DFT results

Within HSE06 hybrid DFT, an O vacancy with 2 H atoms added near the interface between Al2O3 and GaN(0001) (interface 1 between GaN (Ga face, (0001)) and amorphous Al2O3, 4.8 Å into the Al2O3) (remark: one site in one model; one charge is only metastable; the passivant doesn't stay bonded at the defect; this method missed its lab check) is found to have a Fermi level position above the GaN VBM where the stable charge state changes between +3 and +2 of -0.73 eV.

Within HISS, a near-interface Ga vacancy, SiO2 on (1-100) GaN (depth 6.3 Å in GaN from interface 1, 4 N nearest neighbours) (remark: one site in one model; the defect moves or rebonds away from this site; the same calculation in HSE06 missed its lab check) is found to have a Fermi level position above the GaN VBM where the stable charge state changes between +4 and +3 of 0.30 eV and a Fermi level position above the GaN VBM where the stable charge state changes between +3 and 0 of 1.09 eV.

Within r2SCAN meta-GGA, Si on Ga's site with added H near the interface of Si3N4 on the polar faces of GaN (d = 0.8 Å into GaN, interface 1: Ga-polar GaN(0001)/Si3N4) (remark: one site in one model; a metastable level in HSE06; the same calculation in HSE06 missed its lab check) is found to have a Fermi level position above the GaN VBM where the stable charge state changes between +1 and 0 of 0.91 eV.